{"formula": "BaSr2Zn4", "sg": "Immm", "xc": "r2SCAN meta-GGA", "r2SCAN resistivity of a square wire of width 8 nm at room temperature, including any spin-orbit correction [μΩ-cm]": 61.3, "Drude relaxation time at room temperature (r2SCAN, with any spin-orbit correction) [fs]": 7.7, "r2SCAN Ziman electron-phonon resistivity at 77 K, SOC-corrected where applicable [μΩ-cm]": 10.78, "Drude plasma frequency from r2SCAN, SOC-corrected where applicable [eV]": 3.58, "phonon-limited TCR at room temperature (r2SCAN, including any SOC correction) [% per K]": 0.342, "maximum-to-minimum directional resistivity ratio": 1.30}
{"formula": "ScGaO3", "sg": "Pna21, orthorhombic", "xc": "DD-RSH-CAM with spin-orbit coupling", "calculated energy by which the lowest direct gap exceeds the band gap with the DD-RSH-CAM functional [eV]": 0.00}